First-principles data

r2SCAN+rVV10 gives the point defect In_Sb in orthorhombic antimony trisulfide (4c site, 5-fold coordinated by sulfur, average site–S distance 2.70 Å) an In–S nearest-neighbour bond length for charge 0 of 2.48 Å, an In off-site displacement, q = 0 of 0.38 Å, an In–S nearest-neighbour bond length for charge -2 of 2.87 Å and an In off-site displacement, q = -2 of 0.44 Å.